Simulation summary

diamond cubic Si (Fd-3m), S on Si's site next to interstitial O, in its lowest form at each charge
functional: hybrid DFT (HSE06)
P_min (q = +2, EF at VBM), lowest principal value of the elastic dipole tensor Pij (P > 0 for expansion): 1.7 eV
intermediate principal value of the force dipole tensor (elastic dipole, positive for dilation of the crystal) in the +2 charge state, EF at the valence band top: 2.7 eV
most positive principal value of the elastic dipole tensor for charge state +2, Fermi level pinned at the VBM (positive for an expansive defect): 15.7 eV

β-gallium oxide, complex of Fe on the Ga site and Ge on the Ga site, energetically preferred configuration in each charge state
functional: hybrid DFT (HSE06)
remark: the supercell may bias an open shell's anisotropy; not checked against measurements
lowest principal value of the force dipole tensor at defect charge q = 0 (positive when it dilates the crystal): 3.0 eV
intermediate principal elastic dipole component, charge 0 (sign convention: positive = expansive): 4.6 eV
highest principal component of the elastic dipole tensor, P_max (charge state 0, positive for expansion of the host): 5.3 eV